Calculated properties

Compound  Space group  Method  ΔH_mix relative to InGa2N3 (Pmn21) and InAl2N3 (Pmn21) [meV atom⁻¹]
In2AlGa3N6  Pm, #6  HSE  -3.024